Al(111) + 7.3 Br/nm² (adsorbed on the bare surface), removal of one surface atom as AlBr2(g), 0.83 nm² slab cell | RPBE//r2SCAN+rVV10 (remark: not checked against measurements; a rebuilt layer, which a real surface needn't reach; an upper bound) | ΔE_removal at the most favorable site found, with any ligands drawn from the surface 1.70 eV
initially bare Si(100), with buckled dimers (p(2×2)), after adsorbing 6.8 HCl per nm², removal of one surface atom as SiCl4(g), 1.18 nm² cell | r2SCAN+rVV10 (remark: not checked against measurements; a rebuilt layer, which a real surface needn't reach; an upper bound) | ΔE_removal at the most favorable site found, with any ligands drawn from the surface 2.67 eV
Cu(110) + 1.4 O/nm² (adsorbed on the bare surface), removal of one surface atom as CuO(g), 0.72 nm² slab cell | r2SCAN+rVV10 (remark: not checked against measurements; an upper bound) | ΔE_removal at the most favorable site found, with any ligands drawn from the surface 5.84 eV
germanium (100) surface, initially bare with p(2×2) buckled dimers, with 15.6 × 10¹⁴ F atoms/cm² adsorbed, removal of one surface atom as GeF3(g), 1.28 nm² slab cell | r2SCAN+rVV10 (remark: not checked against measurements; a rebuilt layer, which a real surface needn't reach; an upper bound) | ΔE_removal at the most favorable site found, with any ligands drawn from the surface 2.86 eV
rearranged form of amorphous InGaZnO4 with OH, after adsorbing 6.9 HCl per nm², removal of one surface atom as GaCl3(g), 1.16 nm² cell | rev-vdW-DF2//r2SCAN+rVV10 (remark: not checked against measurements; a rebuilt layer, which a real surface needn't reach; an upper bound; one patch of a glass that a learned potential made) | ΔE_removal at the most favorable site found, with any ligands drawn from the surface 4.01 eV
pristine AlN(10-10) after adsorption of 3.2 HF/nm², removal of one surface atom as AlF3(g), 0.93 nm² slab cell | rev-vdW-DF2//r2SCAN+rVV10 (remark: not checked against measurements; an upper bound) | ΔE_removal at the most favorable site found, with any ligands drawn from the surface 6.96 eV
chlorine-modified α-Al2O3(0001) (5.1 O/nm² of the bare surface replaced, each by 2 Cl), removal of one surface atom as AlCl3(g), 1.37 nm² slab cell | r2SCAN+rVV10 (remark: not checked against measurements; a rebuilt layer, which a real surface needn't reach; an upper bound) | ΔE_removal at the most favorable site found, with any ligands drawn from the surface 1.38 eV
(100)-(2×1) Si0.5Ge0.5 with a single H on each dimer atom, after trading 6.5 H per nm² for F, removal of one surface atom as SiF4(g), 1.23 nm² slab cell | RPBE//r2SCAN+rVV10 (remark: not checked against measurements; a rebuilt layer, which a real surface needn't reach; an upper bound; one random arrangement of the alloy) | ΔE_removal at the most favorable site found, with any ligands drawn from the surface 0.78 eV
Mo(100) + 20.2 F/nm² (adsorbed on the bare surface), removal of one surface atom as MoF3(g), 0.79 nm² slab cell | rev-vdW-DF2//r2SCAN+rVV10 (remark: not checked against measurements; a rebuilt layer, which a real surface needn't reach; an upper bound; r2SCAN+rVV10's magnetism here may be an artefact) | ΔE_removal at the most favorable site found, with any ligands drawn from the surface 3.31 eV
initially unpassivated TiN(100) with bromine adsorbed to an areal density of 2.8 atoms/nm², removal of one surface atom as TiBr(g), 0.71 nm² slab cell | RPBE//r2SCAN+rVV10 (remark: not checked against measurements; an upper bound) | ΔE_removal at the most favorable site found, with any ligands drawn from the surface 6.73 eV
initially bare RuAl(110), after adsorbing 12.0 Cl per nm², removal of one surface atom as AlCl3(g), 1.00 nm² cell | rev-vdW-DF2//r2SCAN+rVV10 (remark: not checked against measurements; a rebuilt layer, which a real surface needn't reach; an upper bound; r2SCAN+rVV10's magnetism here may be an artefact) | ΔE_removal at the most favorable site found, with any ligands drawn from the surface 0.96 eV